DFT results

DFT-r2SCAN run on cubic Os-Al compound OsAl (Pm-3m, No. 221), calcium diffusion by exchange with a vacancy, on Os's site, paired with a vacancy of Os (remark: not checked against measurements; an upper bound; activation energies built on it missed their lab check) finished: migration barrier in all three dimensions = 2.93 eV, highest saddle-point energy for solute jumps, relative to the most stable solute–vacancy pair = 0.74 eV
DFT-r2SCAN run on magnesium solute at the Σ3[1-10](111) symmetrical tilt grain boundary in body-centered cubic tungsten, substituting on the most open W site, one solute atom per 0.70 nm² (remark: this method missed its lab check) finished: solute binding energy relative to a substitutional site in bulk W, negative if bound = -0.77 eV